DFT results

Within r2SCAN+rVV10, the reaction O-H* + HfCp(NMe2)3 → O-Hf(C5H5)(NMe2)2* + HNMe2 (first ligand exchange) on a-Ta2O5 (4.7 OH/nm²) (A_cell = 1.27 nm²) (remark: not checked against measurements; one patch of a glass that a learned potential made) is found to have an energy change on reactant adsorption (adsorbed minus separated) of -1.54 eV, a final-state energy with the by-product desorbed, referenced to the isolated reactants of -1.81 eV, a reaction energy from separated reactants to separated products at the most favorable site found of -1.98 eV, a ΔE (separated reactants → adsorbed products, before desorption) of -2.80 eV and a desorption energy of the gas-phase product of 1.00 eV.

Within HSE06 hybrid DFT, F on O's site in amorphous In-Ga-Zn oxide (In:Ga:Zn = 2:1:2) (at an O site originally bonded to Zn at 2.01 Å, In at 2.08 Å, In at 2.19 Å, In at 2.24 Å) (remark: a learned potential made the glass; not checked against measurements; one site in one model) is found to have an O-vacancy filling reaction energy vs. ½F2 (q_empty = 0, q_filled = +1, E_F at CBM, favorable below zero) of -4.03 eV and an O-vacancy filling reaction energy vs. ½F2 (q_empty = +2, q_filled = +1, E_F at CBM, favorable below zero) of -5.34 eV.

Within PBEsol on r2SCAN+rVV10 geometries, a Pca2_1 HfO2 (011) slab in vacuum (8 cation layers) (polar axis along c, N substituted for O on the positive face and F for O on the negative face, 1 of each per 37 Å² cell) (remark: not checked against measurements) is found to have a surface energy per unit area (mean of both faces, relative to the crystal and free HF and NH3 and H2O at 0 K) of 1.73 J/m2, an energy relative to the bulk monoclinic (P21/c) phase and free HF and NH3 and H2O at 0 K of 560.7 meV per cation, an energy of the uncleaved crystal above the bulk monoclinic phase (space group P21/c) of 60.0 meV per cation and a vacuum level offset ΔE_vac (positive polar face minus negative polar face) of -0.19 eV.

the reaction HCOOH* + Cl* → HCOO* + HCl* on Co(0001) was studied in harmonic transition-state theory on optB88-vdW//rev-vdW-DF2 (remark: the same calculation in rev-vdW-DF2 missed its lab check on barriers), where its log₁₀(k_1/s⁻¹), forward step, per site with θ = 1 for each adsorbed reactant, T = 200 °C equals 5.5, its log₁₀(k_1/s⁻¹), forward step, per site with θ = 1 for each adsorbed reactant, T = 300 °C equals 7.2, its log₁₀(k_1/s⁻¹), forward step, per site with θ = 1 for each adsorbed reactant, T = 400 °C equals 8.3 and its log10 of the site-normalized backward rate constant in s⁻¹ at unit coverages, 300 °C equals 13.1.

Within scalar-relativistic r2SCAN, the C + Lu system (two neutral atoms in free space) (sign convention: + for a positive Lu end, state: lowest found) is found to have a dipole moment at a separation of 1.1 Å of 2.39 D, a dipole moment at a separation of 1.2 Å of 1.93 D, a dipole moment at a separation of 1.3 Å of 2.93 D, a dipole moment at a separation of 1.4 Å of 3.46 D, a dipole moment at a separation of 1.5 Å of 4.01 D and a dipole moment at a separation of 1.6 Å of 4.64 D.

The reaction N-H* + ZrCl4 → N-ZrCl3* + HCl on amorphous Si3N4 with 4.3×10¹⁴ cm⁻² NH2 and 4.3×10¹⁴ cm⁻² NH (A = 1.16 nm², P = 10 Pa) was studied in transition-state theory on HSE06-D3(BJ)//r2SCAN+rVV10 (remark: r2SCAN+rVV10 missed its lab check on sticking probabilities; an unconfirmed saddle; its edge-sharing tetrahedra may be unusually reactive; one patch of a glass that a learned potential made; the slab has a lower form; with estimated vibrations), where its Arrhenius E_a of the reaction from the adsorbed state at 250 °C equals 1.09 eV, its log10[k(250 °C)/s⁻¹] for the adsorbed precursor state reacting equals 2.2, its lg(k_rev/s⁻¹), T = 250 °C equals 10.6 and its base-10 logarithm of the reactive sticking coefficient, 250 °C equals 0.0.

Within r2SCAN+rVV10, the etch step (*Si)3SiBr + HBr(g) → (*Si)2SiBr2 + *SiH (HBr breaking the Si-Si back bond) on Si(111) covered by 1 ML Br (one per top Si atom) (1.15 nm² slab cell) is found to have a new silicon–bromine bond length in the product of 2.20 Å and a new silicon–hydrogen bond length in the product of 1.50 Å.

Within ωB97M-V//ωB97X-D3(BJ), gas-phase protolytic ligand exchange between WF6 and CH3CH(CH3)OH forming W(CH3CH(CH3)O)F5 and HF (remark: this method missed its lab check on activation energies) is found to have an activation enthalpy at 298 K relative to the separated reactants on the singlet surface of 47.6 kJ mol⁻¹.

Within r2SCAN meta-GGA, S at an interstitial site (S_i) in aluminum (space group Fm-3m) (remark: not checked against measurements; may not be converged with the cell's size) is found to have a formation energy relative to the most stable S site of 1.19 eV.

the reaction WO2Br2* → WOBr2* + O* on W(110) was studied in harmonic transition-state theory on rev-vdW-DF2 (remark: this method missed its lab check on barriers; a bond is so stretched that an adsorbate may be little more than its pieces; the barrier may be far too high, as the path may not begin at the reactant's lowest pose; no saddle, as the path falls straight to the products; further bonds break past the saddle), where its log10 of the forward rate coefficient in s⁻¹ at 200 °C equals 7.1, its log10 of the forward rate coefficient in s⁻¹ at 300 °C equals 8.0 and its log10 of the forward rate coefficient in s⁻¹ at 400 °C equals 8.7.

Within B2GP-PLYP-D3(BJ)//ωB97X-D3(BJ), the capture of a free electron by vapor-phase B(NCO)3 with dissociation to B(NCO)2⁻ + NCO (remark: not checked against measurements) is found to have a thermochemical threshold E_th(0 K) of 4.57 eV.

Within HSE06 ΔSCF on r2SCAN geometries, a F atom occupying an O lattice site (FO) in cubic yttrium oxide (charge -1, atom: O with 4 Y at 2.21 to 2.30 Å and 1 F at 2.56 Å, 2.6 Å from the defect) (remark: such values missed their lab check) is found to have a ΔBE(O 1s) vs. defect-free bulk of -0.53 eV.

Within r2SCAN+rVV10, the reaction Zr* + 4 F* + SiCl4(g) → Zr vacancy + ZrF3Cl(g) + SiFCl3(g) at a top Zr atom (originally bonded to already come out onto the surface, 6.4 Å from its site, and has 6 F) on F-covered monoclinic ZrO2(-111), 18.0 F atoms/nm² (rebuilt surface geometry, in-plane cell area 1.33 nm²) (remark: this method missed its lab check on which materials etch; the surface has many rebuilt forms, and lower ones may exist; the surface is metastable, as it has a lower form) is found to have a total reaction energy per atom removed of 2.18 eV.

Within r2SCAN meta-GGA, an O atom (bonded to 3 Ga; 2.56 Å from the defect) at interstitial H (charge -1; as H on metal; nearest metals Ga at 1.5 Å, Zn at 2.6 Å, Ga at 3.0 Å, Ga at 3.0 Å and Ga at 3.1 Å) in a-In–Ga–Zn–O with cation ratio In:Ga:Zn = 1:3:2 (remark: not checked against measurements; a learned potential made the glass; usually not the lowest form at this charge; without the cell's charged background, about 0.2 eV higher per unit of positive charge; with the core hole its sign may differ) is found to have an initial-state ΔBE(O 1s) vs. the O mean in the defect-free film of 0.18 eV and an initial-state ΔBE(O 1s) vs. the same atom without the defect of -0.85 eV.

An O atom (bonded to 1 Ga and 2 Zn; 3.63 Å from the defect) at interstitial H (charge -1; as H on metal; nearest metals Ga at 1.7 Å, Ga at 1.7 Å, Ga at 2.8 Å, Ga at 3.1 Å and Zn at 3.3 Å) in a-In–Ga–Zn–O with cation ratio In:Ga:Zn = 2:1:1 was studied in LAK on r2SCAN geometries (remark: such values missed their lab check; a learned potential made the glass; usually not the lowest form at this charge), where its ¹⁷O quadrupole coupling constant (C_Q) equals 5.13 MHz.

An O atom (bonded to 2 Ga and 1 Zn; 3.96 Å from the defect) at interstitial H (charge +1; as a hydroxyl; nearest metals Ga at 2.2 Å, Ga at 2.3 Å, Ga at 2.6 Å, Ga at 2.8 Å and Ga at 3.4 Å) in amorphous gallium zinc oxide with an atomic Ga:Zn ratio of 2:1 was studied in HSE06 on r2SCAN geometries (remark: such values missed their lab check; a learned potential made the glass; the sign means little, as η is near 1), where its ¹⁷O quadrupole coupling constant (C_Q) equals -5.43 MHz.

interstitial oxygen at an asymmetric 70° grain boundary in hexagonal close-packed ruthenium, boundary planes (10 -6 -4 1)/(8 -6 -2 -9) (137 sites prescreened with a machine-learned potential, this one at rank 1 from the most stable, 0.99 solute atoms per square nanometre) was studied in DFT (PBEsol) (remark: not checked against measurements), where its energy change on moving the solute from its most stable site in bulk Ru to this site (negative if bound) equals -2.66 eV.

A free-standing 0.65 nm diameter [100] nanowire of titanium trialuminide (space group I4/mmm) (D022 structure, 8 atoms per repeat, as Al6Ti2, 300 K, current along the wire) was studied in PBEsol on rescaled r2SCAN geometries (remark: not checked against measurements), where its ballistic Landauer conductance equals 2.71 G₀, its Sharvin conductance per unit cross section G_Sh/A equals 0.644 ×10¹⁵ S/m², its bulk-normalized ballistic conductance per area equals 1.17, its (σ/τ)/(σ/τ)_bulk at equal constant τ equals 0.677 and its majority-spin ballistic conductance fraction G_maj/(G_maj + G_min) equals 46 %.

An In atom (neighbours O at 2.10, 2.17, 2.17, 2.23, 2.26 and 2.32 Å; nearest metal Zn at 3.03 Å; 4.86 Å from the defect) at an O vacancy (charge +1; the missing O was bonded to 2 In and 1 Zn; nearest metals In at 2.1 Å, In at 2.1 Å, Zn at 2.7 Å, Zn at 3.6 Å and Zn at 3.7 Å) in InGaZnO4 (amorphous, low density, 5.53 g/cm³) was studied in HSE06 on r2SCAN geometries (remark: a learned potential made the glass; it may ionize in a larger cell; this form is never the stable one in HSE06), where its N_s↑ − N_s↓ in the atom's PAW sphere equals 0.007 electrons, its n_p↑ − n_p↓ within the atomic PAW sphere equals 0.004 electrons and its d spin density integrated over the atom's PAW sphere equals 0.001 electrons.

the Ne + Re system (two neutral atoms in free space) (screened-to-unscreened ratio of the internuclear potential, for the lowest state found) was studied in scalar-relativistic r2SCAN (remark: not checked against measurements; lacks spin-orbit coupling, which matters here), where its φ(r = 0.9 Å) equals 0.0104, its φ(r = 1 Å) equals 0.00742, its φ(r = 1.1 Å) equals 0.00529, its φ(r = 1.2 Å) equals 0.00377, its φ(r = 1.3 Å) equals 0.00262 and its φ(r = 1.4 Å) equals 0.00184.

Within r2SCAN meta-GGA, carbon segregated at the Ru(0001)∥Ta-terminated WC-type TaN(0001) coincidence interface (one solute per 1.01 nm² of interface, lattice-matched at 16:13 surface cells with a 13.9° twist, mismatch strain of 2.2% and 2.2% taken up by TaN) (remark: this method missed its lab check; an idealized interface, with no sites tried inside the TaN; the host has moments that may be an artifact; the conductor would break within itself first) is found to have a solute-induced change in the work of separation per solute atom in the Rice-Wang model, solute on the TaN side after fracture (negative = embrittling) of -0.15 eV and a change in interfacial work of separation ΔW_sep per area, solute on the TaN side after fracture of -0.02 J/m2.

MoO2Cl2 adsorbed on a full inhibitor layer of acetylacetone (enol) (bound by Hacac → C5H7O2* + H*; 0.7 per nm²) on a-SiO2 (4.1 OH/nm²) (A = 1.45 nm², P = 10 Pa) was studied in transition-state theory on HSE06-D3(BJ)//r2SCAN+rVV10 (remark: not checked against measurements; one patch of a glass that a learned potential made; the slab has a lower form; with estimated vibrations), where its log₁₀ of the equilibrium fractional surface coverage of the undissociated molecule at 400 °C, reactions excluded equals -5.3.

A vacancy of Ga next to a vacancy of N in wurtzite GaN (space group P63mc) (charge +2, spin 1, about Cs symmetry, nucleus: Ga with 4 N at 1.93 to 1.94 Å, 1.93 Å from the atom with the most spin, mean of 2 alike) was studied in r2SCAN on HSE06 geometries (remark: the sign means little, as η is near 1), where its ⁶⁹Ga nuclear quadrupole coupling eQV_zz/h equals -5.43 MHz.

Within LC-ωPBE, a Si dangling bond (backed by two O and one Si) near the interface of SiO2 on Si(110) (1.4 Å into the amorphous SiO2 from interface 1, total charge 0, reaction: Si• + H2O → Si-OH + H) (remark: one path at one site in one model; the released atom ends up bonded, not free; an end point may not be fully relaxed; more than one step, with one saddle converged; the path dips below its start; not checked against measurements) is found to have a forward activation energy of 0.63 eV.

An H atom (neighbours Ga at 1.77 Å (which has 4 O), Ga at 1.94 Å (4 O); nearest O at 1.54 and 2.28 Å) at interstitial H (charge 0; as H on metal; nearest metals Ga at 1.8 Å, Ga at 1.9 Å, Ga at 2.4 Å, Ga at 2.9 Å and Ga at 3.0 Å) in amorphous Ga2O3 was studied in r2SCAN meta-GGA (remark: a learned potential made the glass; the structure isn't a minimum in HSE06; this form is never the stable one in HSE06), where its ¹H isotropic hyperfine coupling constant equals 839 MHz, its ¹H HFCC (smallest-magnitude principal component) equals 830 MHz, its ¹H hyperfine interaction along the principal axis of second-strongest coupling equals 836 MHz and its ¹H HFCC (largest-magnitude principal component) equals 851 MHz.

Within PBEsol + Boltzmann transport with a constant mean free path, B2 PdBe (space group Pm-3m) (r2SCAN-relaxed structure) (remark: not checked against measurements; the lattice has imaginary phonons at 295 K in one or more functionals) is found to have an orbital MR (B ⊥ I, Bλ = 100 T nm, three-axis average) of 0.73 %, an orbital MR (B ⊥ I, Bλ = 1000 T nm, three-axis average) of 22 %, a longitudinal Lorentz-force magnetoresistance Δρ/ρ_0 (three-axis mean, B × mean free path = 100 T nm) of 0.078 % and a longitudinal Lorentz-force magnetoresistance Δρ/ρ_0 (three-axis mean, B × mean free path = 1000 T nm) of 2.2 %.

Within HSE06 on r2SCAN geometries, an O atom (bonded to 3 In and 1 Ga; 3.04 Å from the defect) at interstitial H (charge -1; as H on metal; nearest metals In at 1.8 Å, In at 2.0 Å, Ga at 2.4 Å, In at 2.9 Å and In at 3.5 Å) in amorphous indium gallium oxide with an atomic In:Ga ratio of 3:1 (remark: such values missed their lab check; a learned potential made the glass; usually not the lowest form at this charge; includes a lasting rearrangement of the glass) is found to have a ¹⁷O quadrupole coupling constant (C_Q) of 3.43 MHz.

Within r2SCAN+rVV10, the etch step *AlF + *N + HF(g) + H2O(g) → *AlF-F + *N-H + H2O(g) (HF splitting its H-F bond over AlF and N, with H2O as the proton's relay) on AlN(0001), with three F for every four top Al atoms (1.00 nm² cell, site where one nitrogen atom initially has bonds of 1.91, 1.93, 1.94 and 1.95 Å to aluminum) (remark: other bonds change too; the polar slab has an unscreened field; the saddle covers only a later part of the step) is found to have a ΔZPE‡ (relative to the adsorbed state) of -0.07 eV and a ΔZPE (separated reactants → TS) of 0.14 eV.

Within harmonic transition-state theory on rev-vdW-DF2, the step in which adsorbed NH3 and adsorbed Cl react to give adsorbed NH2 and adsorbed HCl on Al/Co-terminated CoAl(110) (remark: this method missed its lab check on barriers) is found to have a log₁₀(k_1/s⁻¹), forward step, per site with θ = 1 for each adsorbed reactant, T = 200 °C of -4.4, a log₁₀(k_1/s⁻¹), forward step, per site with θ = 1 for each adsorbed reactant, T = 300 °C of -1.4, a log₁₀(k_1/s⁻¹), forward step, per site with θ = 1 for each adsorbed reactant, T = 400 °C of 0.7 and a log10 of the site-normalized backward rate constant in s⁻¹ at unit coverages, 300 °C of 10.6.

Within r2SCAN on r2SCAN+rVV10 geometries, the reaction Si-N + H2O → Si-OH + H-N of one molecule with one Si-N bond in amorphous Si2N2O (lowest found in a search over such bonds) (remark: barely checked against measurements; a learned potential made the glass; probably about 0.2 eV too low, to judge by coupled cluster on molecules) is found to have a transition-state energy relative to the gas-phase molecule and pristine glass of 0.17 eV.

An inhibitor layer of butanethiol (bound by BuSH + OH* → C4H9S* + H2O) on w-CoO(0001) with a bridging OH density of 5.7 × 10¹⁴ cm⁻² (Co native oxide model) (inhibitor coverage 0.7 nm⁻² (molecules), 1.40 nm² cell) was studied in r2SCAN+rVV10, where its van der Waals surface coverage equals 0.24, its diameter of the largest pinhole in the layer equals 7.8 Å and its mean z_top of the molecules above the surface equals 3.6 Å.

the aqueous cleavage of the Hf-O bond of Hf(OH)3-OSi(OH)3 (a cluster model of a silicate of Hf) by water (model with 3 extra explicit waters, bond hydrolysis in pure water) was studied in ωB97M-V/C-PCM//B3LYP-D4 (remark: this method missed its lab check; the metal has fewer neighbors than in many solids, so may react far more easily than its film; the metal may hold too few waters; ωB97M-V's barriers on metals are below measured ones; forms with a further bridge, which can be much lower, were left out), where its activation free energy at 25 °C (largest rise from the reactants or any earlier minimum) equals 65.2 kJ mol⁻¹ and its decadic logarithm of the Eyring–Polanyi rate per bond in s⁻¹ at 25 °C in neat water equals 1.4.